Simulation summary

HSE06 hybrid DFT predicts that Cr_{Al} in aluminium nitride (charge +1, spin 1, about C3v symmetry, nucleus: Cr with 4 N at 1.86 to 1.89 Å, part of the defect and with the most spin) has a site spin magnetisation (Voronoi-cell integration) of 2.002 electrons, a PAW-sphere s spin population of the atom of 0.020 electrons, a net p-electron spin within the atom's projector augmented-wave sphere of 0.002 electrons and a d contribution to the site's PAW-sphere spin magnetisation of 1.985 electrons.
HSE06 hybrid DFT predicts that Pd_{Sn} in cassiterite (tin(IV) oxide) (charge +1, spin 1/2, about C2v symmetry, nucleus: Sn with 6 O at 2.06 to 2.09 Å, 4.87 Å from the atom with the most spin, mean of 4 alike) has a site spin magnetisation (Voronoi-cell integration) of 0.000 electrons.
r²SCAN on HSE06 geometries gives Mn_{Ga}-Ca_{Ga} in gallium mononitride (charge -1, spin 2, about Cs symmetry, nucleus: Mn with 4 N at 1.87 to 2.04 Å, part of the defect and with the most spin) a site spin magnetisation (Voronoi-cell integration) of 3.682 electrons.
DD-PBE0 on HSE06 geometries predicts that H_{i}-In_{Hf} in monoclinic hafnium(IV) oxide in P21/c (charge -1, spin 1/2, about C1 symmetry, nucleus: Hf with 7 O at 2.07 to 2.25 Å, 3.2 Å from the atom with the most spin) (remark: this charge is never the stable one) has a site spin magnetisation (Voronoi-cell integration) of 0.159 electrons.
PBEsol on HSE06 geometries gives H_{i}-Zr_{La} in hexagonal lanthanum sesquioxide (charge +1, spin 1/2, about C1 symmetry, nucleus: La with 7 O at 2.35 to 2.73 Å, 3.44 Å from the atom with the most spin) (remark: this charge is never the stable one) a site spin magnetisation (Voronoi-cell integration) of 0.015 electrons.
DD-PBE0 on HSE06 geometries gives v_{P}-Sn_{In} in indium monophosphide (charge +1, spin 1/2, about Cs symmetry, nucleus: Sn with 3 P at 2.61 Å, part of the defect, 3.85 Å from the atom with the most spin) (remark: this charge is never the stable one) a site spin magnetisation (Voronoi-cell integration) of 0.106 electrons.
PBEsol on HSE06 geometries gives Si_{Hf}-Si_{Hf} in hafnon (hafnium(IV) silicate) (charge +1, spin 1/2, about C1 symmetry, nucleus: Hf with 8 O at 1.98 to 2.35 Å, 2.35 Å from the atom with the most spin) a site spin magnetisation (Voronoi-cell integration) of -0.007 electrons.
PBEsol on HSE06 geometries predicts that Cl on O's site next to Hf on Zr's site in monoclinic ZrO2 in P21/c (charge 0, spin 1/2, on the O site with 3 Zr at a mean 2.09 Å, about C1 symmetry, nucleus: Zr with 7 O at 2.06 to 2.29 Å, 3.12 Å from the atom with the most spin) has a site spin magnetisation (Voronoi-cell integration) of 0.159 electrons.
PBEsol on HSE06 geometries gives Cl_{C}-B_{C} in 4H-carborundum (4H polytype, charge -1, spin 1/2, on the hexagonal site of C and the quasi-cubic site of C, about C1 symmetry, nucleus: Si with 4 C at 1.89 to 1.90 Å and 1 Si at 2.64 Å, 2.64 Å from the atom with the most spin) a site spin magnetisation (Voronoi-cell integration) of 0.054 electrons.
PBEsol on HSE06 geometries predicts that Ag_{Ga} in gallium monoarsenide (charge -1, spin 1/2, about C1 symmetry, nucleus: Ga with 4 As at 2.42 to 2.46 Å, 2.42 Å from the atom with the most spin) (remark: sensitive to the k-mesh) has a site spin magnetisation (Voronoi-cell integration) of 0.004 electrons.
PBEsol on HSE06 geometries predicts that Se_{Si}-Ge_{Si} in elemental silicon (charge +1, spin 1/2, about C3v symmetry, nucleus: Si with 4 Si at 2.35 to 2.36 Å, 7.93 Å from the atom with the most spin, mean of 3 alike) (remark: probably depends on the cell's size) has a site spin magnetisation (Voronoi-cell integration) of 0.009 electrons.
r²SCAN on HSE06 geometries predicts that Ni_{Si} in zinc-blende SiGe in F-43m (an ordered alloy, charge -2, spin 1, about C3v symmetry, nucleus: Ge with 1 Ni at 2.33 Å and 3 Si at 2.39 to 2.41 Å, 2.33 Å from the atom with the most spin, mean of 3 alike) has a site spin magnetisation (Voronoi-cell integration) of 0.109 electrons.
DD-PBE0 on HSE06 geometries gives Ir_{Al} in α-aluminum(III) oxide (charge -1, spin 1/2, about C1 symmetry, nucleus: Ir with 6 O at 2.04 to 2.27 Å, part of the defect and with the most spin) a site spin magnetisation (Voronoi-cell integration) of 0.739 electrons.
DD-PBE0 on HSE06 geometries gives W on In's site next to Zn on Ga's site in InGaZnO4 in P2/m (Ga and Zn ordered in rows, charge +1, spin 1/2, on the In site with 6 O at a mean 2.19 Å, about C1 symmetry, nucleus: W with 6 O at 1.87 to 2.07 Å, part of the defect and with the most spin) a site spin magnetisation (Voronoi-cell integration) of 0.766 electrons.
r²SCAN on HSE06 geometries gives a vacancy of Ga next to interstitial H in zinc-blende GaP in F-43m (charge 0, spin 1, about C3v symmetry, nucleus: Ga with 4 P at 2.34 to 2.37 Å, 2.34 Å from the atom with the most spin, mean of 3 alike) a site spin magnetisation (Voronoi-cell integration) of 0.002 electrons.
HSE06 hybrid DFT predicts that Ti_{Y} in cubic yttrium sesquioxide (charge +2, spin 1/2, on the Y site with 6 O at a mean 2.28 Å, about C1 symmetry, nucleus: Ti with 5 O at 1.85 to 2.13 Å, part of the defect, 2.93 Å from the atom with the most spin) has a site spin magnetisation (Voronoi-cell integration) of -0.016 electrons, a PAW-sphere s spin population of the atom of -0.001 electrons, a net p-electron spin within the atom's projector augmented-wave sphere of -0.002 electrons and a d contribution to the site's PAW-sphere spin magnetisation of -0.014 electrons.
HSE06 hybrid DFT gives Fe on Ga's site next to Ge on Ga's site in β-Ga2O3 in C2/m (charge +1, spin 5/2, on the Ga site with 4 O at a mean 1.84 Å and the Ga site with 6 O at a mean 2.00 Å, about C1 symmetry, nucleus: Fe with 6 O at 1.93 to 2.22 Å, part of the defect and with the most spin) a site spin magnetisation (Voronoi-cell integration) of 4.307 electrons, a PAW-sphere s spin population of the atom of 0.013 electrons, a net p-electron spin within the atom's projector augmented-wave sphere of 0.024 electrons and a d contribution to the site's PAW-sphere spin magnetisation of 4.230 electrons.
HSE06 hybrid DFT predicts that v_{N}-Hf_{Si} in beta-trisilicon tetranitride (charge 0, spin 1/2, on the N site with 3 Si at a mean 1.73 Å, about Cs symmetry, nucleus: Si with 3 N at 1.72 to 1.79 Å, 2.66 Å from the atom with the most spin) has a site spin magnetisation (Voronoi-cell integration) of 0.199 electrons, a PAW-sphere s spin population of the atom of 0.035 electrons, a net p-electron spin within the atom's projector augmented-wave sphere of 0.068 electrons and a d contribution to the site's PAW-sphere spin magnetisation of 0.008 electrons.
r²SCAN on HSE06 geometries gives La_{Zr}-La_{Hf} in hafnium zirconate in Pc (polar orthorhombic phase, Hf and Zr in alternate (001) planes, charge -1, spin 1/2, about C1 symmetry, nucleus: La with 8 O at 2.22 to 3.00 Å, part of the defect, 6.36 Å from the atom with the most spin) (remark: this charge is never the stable one; the defect's images may have set the spin's place) a site spin magnetisation (Voronoi-cell integration) of 0.000 electrons.
PBEsol on HSE06 geometries gives O_{i}-Ti_{In} in bixbyite diindium trioxide in Ia-3 (charge +2, spin 1/2, on the In site with 6 O at a mean 2.19 Å, about C1 symmetry, nucleus: In with 6 O at 2.13 to 2.24 Å, 4.94 Å from the atom with the most spin) a site spin magnetisation (Voronoi-cell integration) of 0.001 electrons.
DD-PBE0 on HSE06 geometries gives Ti_{i} in germanium (at the measured lattice, charge +1, spin 3/2, about Td symmetry, nucleus: Ge with 4 Ge at 2.45 Å, 6.19 Å from the atom with the most spin, mean of 12 alike) a site spin magnetisation (Voronoi-cell integration) of 0.005 electrons.
PBEsol on HSE06 geometries predicts that Zr_{Si}-As_{Si} in α-quartz silicon(IV) oxide in P3221 (charge 0, spin 1/2, about C1 symmetry, nucleus: Si with 4 O at 1.61 to 1.63 Å, 3.11 Å from the atom with the most spin) (remark: this charge is never the stable one) has a site spin magnetisation (Voronoi-cell integration) of 0.010 electrons.
HSE06 hybrid DFT gives Co on Ti's site in tetragonal SrTiO3 in I4/mcm (charge -2, spin 3/2, about Ci symmetry, nucleus: Ti with 6 O at 1.82 to 2.05 Å, 3.85 Å from the atom with the most spin, mean of 2 alike) (remark: some of the distortion may be the host's own) a site spin magnetisation (Voronoi-cell integration) of 0.011 electrons, a PAW-sphere s spin population of the atom of 0.001 electrons, a net p-electron spin within the atom's projector augmented-wave sphere of 0.001 electrons and a d contribution to the site's PAW-sphere spin magnetisation of 0.011 electrons.
r²SCAN on HSE06 geometries predicts that Ge_{C}-Be_{C} in diamond (carbon) (charge -1, spin 1/2, about C3v symmetry, nucleus: C with 4 C at 1.53 to 1.56 Å, 3.77 Å from the atom with the most spin, mean of 3 alike) has a site spin magnetisation (Voronoi-cell integration) of 0.025 electrons.
PBEsol on HSE06 geometries gives Si_{B}-C_{N} in h-boron nitride (at the measured lattice, charge +1, spin 1/2, about Cs symmetry, nucleus: Si with 3 N at 1.67 to 1.94 Å and 1 C at 1.74 Å, part of the defect, 1.74 Å from the atom with the most spin) a site spin magnetisation (Voronoi-cell integration) of 0.024 electrons.